First-principles data

Crystal  Symmetry  Method  Remark  Refractive index difference ne − no
FrKGaAgCl6  F-43m  GGA-PBEsol  -  0.000
InAlO3  R3c  GGA-PBEsol  doubtful: two programs disagree under PBEsol  -0.065
Ba2ZrPdO6  Fm-3m  GGA-PBEsol  -  0.000
KVCl6  F-43m  GGA-PBEsol  -  0.000
LiVRhTl  F-43m  EV93  -  0.000